According to MACE-MPA-0 (machine-learned potential), BeZn2S2Se in P3m1 has a volume of 19.4 Å³ per atom. At the DFT (LDA) level, trigonal GaAlN2 in P3m1, #156 (ε = -2.25% along [11-20], all other strain components zero) (remark: without LO-TO splitting) shows a top optical phonon of 734 cm⁻¹.